Simulation summary

According to r2SCAN ΔSCF, an In atom (neighbours O at 2.02, 2.04, 2.12 and 2.13 Å; nearest metal Ga at 3.17 Å; 2.48 Å from the defect) at an O vacancy (charge +2; the missing O was bonded to 1 In, 2 Ga and 1 Zn; nearest metals Ga at 1.9 Å, Ga at 2.0 Å, Zn at 2.1 Å, In at 2.5 Å and Zn at 3.7 Å) in amorphous InGaZnO4 with a low mass density of 5.24 g cm⁻³ (remark: not checked against measurements; a learned potential made the glass; includes a lasting rearrangement of the glass; without the cell's charged background, about 0.2 eV higher per unit of positive charge) has an In 3d core-level shift (CLS) from the mean In binding energy in the pristine film of 0.57 eV.